Computed values

crystal  symmetry  method  remark  result
Fm-3m Au(111) on F-43m GaSb(111)A  -  r2SCAN+rVV10  -  shortest interfacial contact distance 2.67 Å; interface dipole (ID) 1.17 eV
1L-WTe₂/1L-GaGeTe  -  r2SCAN+rVV10 with HSE06 band edges  -  CBO (WTe₂ − GaGeTe) 0.158 eV
trigonal Ge₂Sb₂Te₅(0001)/orthorhombic ZrO₂(100)  -  r2SCAN+rVV10  -  work of interfacial separation 0.346 J/m²; shortest interfacial contact distance 3.17 Å; interface dipole (ID) -0.413 eV
cubic Pt(100)/orthorhombic AgCd₂GaS₄(010), coincidence cell 3  -  r2SCAN+rVV10  this method failed a lab check: work of separation  work of interfacial separation 1.86 J/m²
NbTi₅C₃  C2/m, No. 12  r2SCAN meta-GGA  -  bulk modulus B0 202 GPa
hexagonal Co(101̄0)/monoclinic ZrTe₃(001)  -  r2SCAN+rVV10  -  work of interfacial separation 1.54 J/m²; shortest interfacial contact distance 2.60 Å; V_CPD -0.0890 eV
Al on an AlGaAs₂(001) substrate  -  r2SCAN meta-GGA  -  interfacial energy σ 0.785 J/m²
trigonal Ge₂As₂Te₅(0001)/hexagonal MoTe₂(0001)  -  r2SCAN+rVV10  -  work of interfacial separation 0.285 J/m²; shortest interfacial contact distance 3.82 Å; interface dipole (ID) 0.00819 eV